Calculated properties

formula & space group & case & functional & remark & reciprocal of the direction-averaged inverse hole effective mass [mₑ] \\
\hline
monoclinic ordered Sn0.25Ge0.75Se & Pm & +3.38% [010]/[001] shear strain & LAK & - & 0.354 \\
rhombohedral MgGeTi2O6 & R3 & - & LDA+U & - & 5.601 \\
tetragonal ordered Na2S0.5Se0.5 & P4/mmm & - & r²SCAN+D3(BJ) & doubtful & 0.967 \\
smithsonite (zinc carbonate) & R-3c & - & r2SCAN meta-GGA & - & 1.679 \\